Computed values

Task: estimate the HSE result for an N dangling bond (backed by two Si) with Se in place of the N near the interface of nitrided SiO2 on Si(110) (0.2 Å into the Si from interface 2) (remark: one site in one model; shallow levels aren't counted).
Answer: stable charge across the gap of Si 0.00 e